Simulation summary

ωB97M-V//ωB97X-D3(BJ) gives the gas-phase reaction Si(CH3)3(N(CH3)2) + cyclo[OSiH2OSiH2] → Si(CH3)3(OSiH2OSiH2N(CH3)2) (second reactant: a molecular model of a siloxane ring of two Si; surface modeled: silica) (remark: not checked against measurements) an enthalpy change from reactants to products at 298 K of -161.3 kJ/mol, a molar Gibbs energy change on reaction at 100 °C and a pressure of 1 bar of -104.4 kJ/mol, a molar Gibbs energy change on reaction at 200 °C and a pressure of 1 bar of -87.6 kJ/mol, a molar Gibbs energy change on reaction at 300 °C and a pressure of 1 bar of -70.7 kJ/mol and a molar Gibbs energy change on reaction at 400 °C and a pressure of 1 bar of -53.7 kJ/mol. scalar-relativistic PBE0 predicts that an isolated neutral B–Zn atom pair (lowest electronic state found, head-on collision, by centre-of-mass energy) (remark: not checked against measurements) has a classical turning point at 1 eV of 1.656 Å, a classical turning point at 3 eV of 1.472 Å, a classical turning point at 10 eV of 1.219 Å, a classical turning point at 30 eV of 0.962 Å, a classical turning point at 100 eV of 0.705 Å and a classical turning point at 300 eV of 0.516 Å. transition-state theory on r2SCAN+rVV10 gives the reaction OH* + EtOH → OEt* + H2O (EtOH = ethanol) on amorphous Al₂O₃ with 7.2 OH/nm² (1.11 nm² cell, gas at 10 Pa) (remark: this method missed its lab check on sticking probabilities; one patch of a glass that a learned potential made; the slab has a lower form) a lg(r_net / s⁻¹) per site, competing pathways excluded, T = 150 °C of 2.2, a lg(r_net / s⁻¹) per site, competing pathways excluded, T = 250 °C of 1.9, a lg(r_net / s⁻¹) per site, competing pathways excluded, T = 350 °C of 1.6 and a lg(r_net / s⁻¹) per site, competing pathways excluded, T = 450 °C of 1.4. DFT-r2SCAN gives an O atom (bonded to 2 In and 2 Ga; 3.74 Å from the defect) at an O vacancy (charge 0; the missing O was bonded to 2 In, 1 Ga and 1 Zn; nearest metals In at 1.9 Å, Zn at 2.0 Å, Ga at 2.0 Å, In at 2.1 Å and Zn at 3.3 Å) in InGaZnO₄ (amorphous) (remark: such values missed their lab check; a learned potential made the glass) a ¹⁷O QCC (C_Q) of 2.69 MHz and an EFG asymmetry parameter η of 0.59. B3LYP-D4/C-PCM gives the first transition state in the aqueous cleavage of the Si-Si bond of Si(OH)F2-SiH3 (a cluster model of silicon) by OH⁻ (3 further explicit waters, etchant at 1 mol/L, associative path; at this point: Si-O forms and 2 H transfers) a Si-Si bond distance (bond to the leaving group) of 2.331 Å, an imaginary frequency magnitude of 124 cm-1, an incipient Si–O bond length of 2.204 Å and an angle between the forming bond and the leaving-group bond of 80 deg. DFT-HSE06 gives Re substitutional at the Zr site of freestanding single-layer 1T-ZrS₂ (remark: such values missed their lab check) a charge-state transition level (-/2-) referenced to the VBM of 2.26 eV, a charge-state transition level (-/2-) under the CBM of -0.21 eV and an ε(-1/-2) − E_vac of -4.85 eV. CCSD(T)//PBE0-D3(BJ) gives the gas-phase reaction GaMe2F → GaMeF + Me (remark: not checked against measurements) a bond dissociation enthalpy, ΔH_298 of 318.5 kJ/mol. DFT-HSE06 gives a B dopant on a Si site in hafnon (HfSiO₄) (charge +1, spin 1, about C2v symmetry, nucleus: O with 1 Si at 1.63 Å and 2 Hf at 2.07 to 2.39 Å, 2.82 Å from the atom with the most spin, mean of 2 alike) (remark: a lower, rearranged state exists) a ¹⁷O HFC principal value Aii (lowest in magnitude) of -0.17 MHz, a ¹⁷O A-tensor eigenvalue of intermediate magnitude of -2.78 MHz, a ¹⁷O A-tensor eigenvalue of largest magnitude of -8.65 MHz and a core correction A1c to the ¹⁷O Fermi-contact hyperfine coupling of 2.77 MHz. optB88-vdW//rev-vdW-DF2 gives the reaction BH2F* → BH2* + F* on Rh(211) (remark: the same calculation in rev-vdW-DF2 missed its lab check; only an estimate, as no saddle converged) an intrinsic activation energy of the surface step, from the adsorbed reactant of 2.02 eV and an apparent activation energy relative to the gas-phase reactant of 0.09 eV. HSE06-D3(BJ)//r2SCAN+rVV10 gives the reaction Si2H6(g) → SiH3* + SiH3* (dissociative adsorption) at the two atoms of one dimer (bare Si and bare Si) on H-terminated Si(001)-(2×1) apart from the reaction site, with one P atom in the nearest equivalent top-layer site not bonded to the reaction site (no H on P, 2.36 nm² cell) (remark: not checked against measurements) an adsorption energy before reaction (negative if bound) of -0.65 eV and an overall reaction energy, from the separated reactants to the product of -2.89 eV. optB88-vdW//rev-vdW-DF2 predicts that c-CH₂CH₂CH₂CH₂CH₂CH₂CHCH on IrAl(110) with mixed Al/Ir termination (remark: the same calculation in rev-vdW-DF2 missed its lab check on binding energies) has a harmonic Gibbs free energy of adsorption at 10 Pa and 200 °C of -0.15 eV, a harmonic Gibbs free energy of adsorption at 10 Pa and 300 °C of 0.14 eV and a harmonic Gibbs free energy of adsorption at 10 Pa and 400 °C of 0.42 eV. RPBE//rev-vdW-DF2 gives F adatom layer on Ti₅Si₃(0001) terminated by both Si and Ti atoms (1.44 nm² cell) (remark: not checked against measurements; lies above a mixture of thinner and denser layers in rev-vdW-DF2; its magnetic state may differ from rev-vdW-DF2's; the program warned about an electronic state) a mean energy of formation per adsorbate from F₂(g) at 10.4 per nm² of -3.74 eV. r2SCAN ΔSCF on r2SCAN+rVV10 geometries predicts that a surface Si atom (bonded to 3 Si, and to O of the adsorbate; level with the adsorbate-free surface's top heavy atom) beside reacted butanal (turned into C4H9O (with H from the slab, on Si)) on hydrogen-passivated Si(100)-2×1 surface with a single H on every dimer atom (coverage 0.85 per nm²) (remark: other products may be lower) has a Si 2p3/2 BE (vs. E_vac of the adsorbate-free surface, one-point calibration to experiment) of 104.68 eV, a Si 2p3/2 relative binding energy (substrate line set to zero) of 0.83 eV, a Si 2p3/2 BE shift from the substrate line (initial-state part only) of 0.47 eV and a relaxation contribution to the Si 2p3/2 chemical shift with respect to the substrate peak of 0.36 eV. rev-vdW-DF2 gives an ordered monolayer of the thiol C12H26S (R-SH → RS* + ½ H2, R = dodecyl) on bare W(110) (4.72 molecules per nm², 1 per cell) a no. of gauche bonds in tails of 0 per cell, a mean number of adsorbate–substrate bonds of 4 per molecule and a mean bond length between adsorbate S and surface W of 2.66 Å. B3LYP-D4/C-PCM predicts that Si-Si bond oxidation by H₂O₂ in water (silicon cluster model Si(OH)₃-SiH₃) (4 further explicit waters, etchant at 1 mol/L, multistep oxidation) (remark: this method missed its lab check) has a Gibbs free energy increase at 25 °C between the two points that define the ωB97M-V barrier of 80.0 kJ/mol. r2SCAN+rVV10 on rescaled r2SCAN geometries gives interstitial N (Nᵢ) diffusion in CuAl₂ intermetallic (I4/mcm) (remark: not checked against measurements) a migration energy Em along [001] excluding zero-point energy of 1.78 eV and an Em along [001] (incl. r2SCAN ZPE) of 1.74 eV. rev-vdW-DF2//r2SCAN+rVV10 predicts that the reaction HBr(g) → HBr(surface, split or whole) on pristine rutile TiO₂(110) after adsorption of 1.7 HBr/nm² (1.15 nm² cell) (remark: not checked against measurements; sensitive to the slab's thickness) has an average ΔE of reaction over the coverage range from zero to the present coverage of -1.33 eV and an incremental reaction energy, averaged from 0.9 per nm² up to this coverage of -1.29 eV. DFT-r2SCAN gives an In atom (bonded to 5 O; 2.36 Å from the defect) at an O vacancy (charge +2; the missing O was bonded to 1 In, 1 Ga and 2 Zn; nearest metals Zn at 1.9 Å, In at 2.4 Å, Zn at 2.8 Å, Ga at 2.8 Å and Ga at 3.6 Å) in a-InGaZnO (In:Ga:Zn = 2:1:1) (remark: such values missed their lab check, which had only other elements; a learned potential made the glass; includes a lasting rearrangement of the glass; the sign means little, as η is near 1) an indium-115 quadrupolar coupling C_Q of 251 MHz and an EFG asymmetry parameter η of 0.94. RPBE gives SiH3 adsorbed on bare cubic TaN(100), distorted (coverage 0.65 per nm², reacted: split into SiH (on N and Ta) and 2 × H (on Ta), 2 Si-H bonds opened) (remark: the same calculation in r2SCAN+rVV10 missed its lab check; the thin slab distorts; the surface is metastable, as it has a lower form; other products may be lower) an E_ads for reactive adsorption from the gas phase (negative if exothermic) of -2.67 eV. PBE0-D3(BJ)//ωB97X-D3(BJ) gives the gas-phase dissociative electron attachment e⁻ + CrOBr2 → CrBr2⁻ + O (remark: not checked against measurements) a thermochemical threshold at 0 K of 1.65 eV. ωB97M-V//ωB97X-D3(BJ) gives the gas-phase H-loss channel [SiH₂Br]⁺ → [SiHBr]⁺ + H (remark: not checked against measurements) an E_diss at 0 K of 3.70 eV. harmonic transition-state theory on optB88-vdW//rev-vdW-DF2 gives the reaction Al(N(CH3)2)2(acac)* → Al(N(CH3)2)2* + acac* on Al-terminated RuAl(100) (acac: acetylacetonate) (remark: the same calculation in rev-vdW-DF2 missed its lab check on barriers) a log10(kf/s⁻¹) at 200 °C of -6.5, a log10(kf/s⁻¹) at 300 °C of -3.1, a log10(kf/s⁻¹) at 400 °C of -0.8, a log10 kb (s⁻¹ per site, unit coverages) at 300 °C of 5.3 and a log10 of the reactive sticking coefficient at 300 °C of 0.0. ωB97M-V without VV10//ωB97X-D3(BJ) gives gaseous NMe (name: methylnitrogen) a dipole moment of 2.18 D. r2SCAN+rVV10 predicts that SiMe3(OH) adsorbed on bare Co(0001) (coverage 1.19 per nm², intact) has a substrate deformation energy E_def,sub of 0.09 eV, an E_def(adsorbate) of 0.07 eV, an adsorbate-surface interaction energy relative to the deformed fragments of -1.02 eV and a change in nonlocal dispersion energy on adsorption of -0.42 eV.